- NMe3 adsorbed on amorphous Al2O3 with 7.2 OH per nm², coverage 0.90 per nm², intact: r²SCAN+rVV10 (remark: one small patch, and a learned potential made the glass; the surface is metastable, as it has a lower form) shortest N(adsorbate)-Al(surface) bond length 2.10 Å, largest-magnitude change in C-N bond length on adsorption (signed) 0.036 Å, largest-magnitude change in C-H bond length on adsorption (signed) -0.011 Å
- SiMe2(NMe2)2 adsorbed on bare NiAl(110), not dissociated, surface concentration 1.08E14 cm-2: r²SCAN+rVV10 shortest N(adsorbate)-Al(surface) bond length 2.31 Å, largest-magnitude change in Si-N bond length on adsorption (signed) 0.074 Å, largest-magnitude change in C-N bond length on adsorption (signed) 0.042 Å, largest-magnitude change in Si-C bond length on adsorption (signed) -0.020 Å